Simulation summary

indium phosphide (InP), pair made of a S dopant on a P site and the H interstitial by HSE06 -> (0/2+) transition level above the valence band 0.83 eV, (0/2+) transition level below the conduction band 0.52 eV
ZnTe (P63mc), Zn on Te's site, site 2b at 1/3 2/3 0.22 by HSE06 -> (+/2+) double donor level above the valence band 0.79 eV, (+/2+) double donor level below the conduction band 1.54 eV, (0/+) donor level above the valence band 0.86 eV, (0/+) donor level below the conduction band 1.47 eV, (-/0) acceptor level above the valence band 1.56 eV, (-/0) acceptor level below the conduction band 0.76 eV